[a mean-field microkinetic model on rev-vdW-DF2 (worse than guessing on published processes)] thermal ALD of iridium on Ir(111) with IrH(CO)4 as the precursor, followed by O3 and then H2, doses: 10 Pa for 2 s then 100 Pa for 10 s then 100 Pa for 10 s, with 5 s purges (remark: this model missed its lab check; the model has no sink for the precursor's carbon, so any that stays limits growth; saturation is unsure, as dense layers rebuild the surface; unlimited, CVD-like growth from an endless supply of gas): net Ir deposition per ALD cycle at 100 °C = 5.8 atoms/nm², net Ir deposition per ALD cycle at 200 °C = 1800 atoms/nm², net Ir deposition per ALD cycle at 300 °C = 120000 atoms/nm², net Ir deposition per ALD cycle at 400 °C = 120000 atoms/nm²
[a mean-field microkinetic model on rev-vdW-DF2 (worse than guessing on published processes)] thermal ALD of IrSi on Si-terminated IrSi(011) (b < a < c setting) using sequential Ir(CH2CHCH2)3, Si2Cl6 and H2 pulses, doses: 10 Pa for 2 s then 100 Pa for 10 s then 100 Pa for 10 s, with 5 s purges (remark: this model missed its lab check; growth from the precursor alone may be false; the model has no sink for the precursor's carbon, so any that stays limits growth; no growth of IrSi, with solid C favoured; that may be false, as this functional puts deposition too far uphill): net Ir deposition per ALD cycle at 100 °C = 0.00 atoms/nm², net Si deposition per ALD cycle at 100 °C = 0.00 atoms/nm²